Calculated properties

Formula & System & Functional & Remark & Result \\
\hline
splitting of surface-bound Si3H8 into surface-bound SiH3SiH2SiH2 and H on the Co/Si-terminated (100) face of CoSi already carrying 4.3 PF3 adsorbates per square nanometer & lateral cell area: 1.17 nm² & r²SCAN+rVV10//rev-vdW-DF2 & not checked against measurements; an adsorbed state may be short-lived; the slab's lower magnetic state isn't used & reaction energy relative to isolated adsorbed species, without coadsorbate interactions 0.00 eV \\
OH-terminated α-cristobalite SiO2(101) bearing 4.9 single Si–OH groups per square nanometer & C atom (in C8H19HfN2; bonded to H, N, C and Hf) of the adsorbed product of the step O-Hf(NEt2)3* → O-Hf(NEt2)(NEtCHMe)* + HNEt2 (earlier: Hf(NEt2)4 binds at O-H and loses NEt2 as HNEt2), surface coverage 0.61 nm⁻² & PBEsol ΔSCF on r²SCAN+rVV10 geometries & not checked against measurements; the product may have lower forms & core-level C 1s binding-energy shift (relative to C bonded to 2 H, N and C in gaseous Hf(NEt2)4, a mean over 8 such atoms) -1.75 eV \\
the aqueous equilibrium [Ga(NH2OH)2(H2O)4]³⁺ + NH2OH ⇌ [Ga(NH2OH)3(H2O)3]³⁺ + H2O & ligand, in any protonation state: hydroxylamine & LC-ωPBE-D3(BJ)/SMD//B3LYP-D4 with no outer waters & the same calculation in ωB97M-V/SMD missed its lab check; the method's mean absolute error on like measurements is 10.4 log units & log10 of the association constant at 25 °C 5.4 \\
(-201) slab in vacuum with 6 cation layers cleaved from bulk θ-Al2O3 (space group C2/m) & indexed with a = 11.8 Å, b = 2.9 Å, c = 5.6 Å, (2×1) slab, each surface with 2 adsorbed HF per 41 Å² & r²SCAN+rVV10 & not checked against measurements & average bond length d_avg in cation layer 1 from the surface (mean of both sides of the slab) 1.879 Å; average bond length d_avg in cation layer 2 from the surface (mean of both sides of the slab) 1.839 Å; average bond length d_avg in cation layer 3 from the surface (mean of both sides of the slab) 1.852 Å \\
4H-silicon carbide & silicon–titanium complex (Si(C)–Ti(Si)), 4H polytype, charge +3, spin 1/2, on the quasi-cubic site of C and the quasi-cubic site of Si, about Cs symmetry, nucleus: Ti with 2 Si at 2.25 to 2.29 Å and 4 C at 2.33 to 2.63 Å, part of the defect and with the most spin & DD-PBE0 on HSE06 geometries & the ground state is unsure & N↑ − N↓ in the atom's Voronoi cell 0.570 electrons \\
otherwise H-covered Si(001)-2×1 with rebonded SB steps & reaction SbH3(g) → SbH2* + H* (dissociative adsorption) at the two atoms of the upper terrace's last dimer (bare Si and bare Si), 4.73 nm² cell & r²SCAN+rVV10 & this method missed its lab check on barriers; a barrierless path may exist; a lower path may exist & activation energy from the adsorbed state 0.10 eV; apparent activation energy (TS relative to the separated reactants) -0.23 eV; reverse barrier 2.39 eV; overall kinetic barrier (largest cumulative energy climb between any state and a later one) 0.10 eV \\
hydroxylated rutile SnO2(110) with 4.7 on-top OH and 4.7 bridging OH per square nanometre & reaction O-H* + O-SnBr3* → (O)2SnBr2* + HBr (later ligand exchange; following O-H* + SnBr4 → O-SnBr3* + HBr; the grafted Sn is bonded to one O and one OH of the surface), lateral cell area of 1.29 nm² & transition-state theory on HSE06-D3(BJ)//r²SCAN+rVV10 & r2SCAN+rVV10 missed its lab check on barriers; sensitive to the slab's thickness; the products lie above the transition state & common logarithm of the reaction rate constant over the barrier (s⁻¹) at T = 100 °C -0.8; common logarithm of the reaction rate constant over the barrier (s⁻¹) at T = 200 °C 2.2; common logarithm of the reaction rate constant over the barrier (s⁻¹) at T = 300 °C 4.2; common logarithm of the reaction rate constant over the barrier (s⁻¹) at T = 400 °C 5.7 \\
hydroxylated (-111) surface of monoclinic HfO2 with 2.3 terminal and 2.3 bridging OH groups per nm² & surface Hf atom (bonded to 6 O, and to O of the adsorbate; 1.6 Å below the adsorbate-free surface's top heavy atom) beside the adsorbed product of the step O-Zr(C5H5)(NMe2)2* + H2O → O-Zr(C5H5)(NMe2)(OH)* + HNMe2 (earlier: ZrCp(NMe2)3 binds at O-H and loses NMe2 as HNMe2), surface coverage 0.76 nm⁻² & r²SCAN+rVV10 & the product may have lower forms & smallest bonded Hf–O distance 2.02 Å; longest Hf–O bond 2.25 Å; length of the Hf-O bond to the adsorbed species 2.16 Å \\
two parallel MoSi2N4 layers sliding from AbBcBbA BcCaCcB to AbBcBbA CaAbAaC registry & compressive normal stress of 8 GPa across the layers, letters run bottom to top, capital letters denote anions & r²SCAN+rVV10 & not checked against measurements & unit-cell parameter frozen at the single-layer value 2.891 Å; change in the electrostatic potential rise from the vacuum below to the vacuum above -662.6 mV; switchable out-of-plane polarization P_2D (half the absolute change in dipole per area) 2.934 pC/m; sliding energy barrier 38.20 meV per unit cell; E_barrier/A for interlayer sliding 5.278 meV/Å^2; peak interlayer shear stress τ_max 1577 MPa \\
zinc-blende gallium arsenide & nitrogen–hydrogen complex (N(As)–H(i)), total spin moment of 0 μB in the +1 charge state and 1 μB in the 0 charge state & HSE06 hybrid DFT & such values missed their lab check & reorganization energy in charge state +1, from the optimized geometry of charge state 0 0.45 eV; dimensionless Huang–Rhys coupling constant S for the defect relaxing in charge state +1 from its charge 0 geometry 30; effective phonon energy ħΩ in charge state +1, along the +1/0 configuration coordinate 15 meV; reorganization energy in charge state 0, from the optimized geometry of charge state +1 0.34 eV; dimensionless Huang–Rhys coupling constant S for the defect relaxing in charge state 0 from its charge +1 geometry 21; effective phonon energy ħΩ in charge state 0, along the +1/0 configuration coordinate 16 meV \\
SiH3SiHSiH3/Si-terminated TaSi2(10-12) with an Cl precoverage of 9.2 nm⁻² & lateral cell area: 1.53 nm² & rev-vdW-DF2 & the surface itself rearranges; the layer rearranges into a higher form than its reference, and a lower one may exist; the layer has a lower arrangement that the search missed; may include a further rebuilding of the surface; the layer is metastable & sum of net atomic Bader charges over the adsorbate 0.28 e; change in surface work function after adsorption -0.22 eV; highest unscaled harmonic adsorbate frequency ω_max 2183 1/cm \\
β-Si3N4 (0001) facet functionalized with NH2 at 6.0/nm² and NH at 6.0/nm² & O atom (in C6H14O3V; bonded to V) of the adsorbed product of the step N-H* + VO(OiPr)3 → N-VO(OiPr)2* + iPrOH, surface coverage 0.67 nm⁻² & PBEsol ΔSCF on r²SCAN+rVV10 geometries & its lab check passed, but had no case like this; the product may have lower forms; less sure, as electrons probably drifted into a level that the hole pulls down & EB(O 1s) (adsorbate-free surface E_vac = 0, calibrated to one experimental line) 534.88 eV \\
pristine Ru(0001) & band of the antisymmetric C-H stretch of CH3 bonded to Ru and Si (2 modes per cell) at the reacting site after the step SiHMe3 → SiMe3* + H*, A_cell = 1.0 nm² & GGA-PBEsol & the product may have lower forms & d_avg of the bonds involved in the stretching mode 1.102 Å \\
amorphous ternary oxide containing indium and zinc in a mole ratio of 5 to 1 & O atom (bonded to 3 In and 1 Zn; 2.85 Å from the defect) at interstitial H (charge -1; as H on metal; nearest metals In at 1.9 Å, In at 1.9 Å, In at 3.1 Å, In at 3.3 Å and Zn at 3.4 Å) & r2SCAN meta-GGA & such values missed their lab check; a learned potential made the glass; usually not the lowest form at this charge & ¹⁷O QCC (C_Q) -1.75 MHz; ηQ 0.35 \\
gaseous AlCl(NCO) & name: chloro(isocyanato)aluminium & binary-encounter-Bethe (BEB) theory on G0W0 levels//ωB97X-D3(BJ) & not checked against measurements & 10 eV total electron ionisation (EI) cross-section 0.105 Å²; 12 eV total electron ionisation (EI) cross-section 0.383 Å²; 15 eV total electron ionisation (EI) cross-section 1.61 Å²; 20 eV total electron ionisation (EI) cross-section 4.01 Å²; 30 eV total electron ionisation (EI) cross-section 7.41 Å²; 50 eV total electron ionisation (EI) cross-section 10.2 Å² \\
bare C54-TiSi2(001) & surface Ti atom (bonded to 8 Si, and to N of the adsorbate; 0.1 Å above the adsorbate-free surface's top heavy atom) beside intact adsorbed W(NtBu)2(NMe2)2, coverage 0.64 per nm² & r²SCAN ΔSCF on r²SCAN+rVV10 geometries & its lab check passed, but had no case like this; the thin slab distorts; the surface is metastable, as it has a lower form; partly dissociated, with a bond stretched by over 18%; a bond of the surface opens & Ti 2p3/2 chemical shift referenced to the substrate's own Ti 2p3/2 line 0.74 eV; Ti 2p3/2 initial-state shift vs. the substrate line 0.98 eV; Ti 2p3/2 final-state shift vs. the substrate line -0.24 eV \\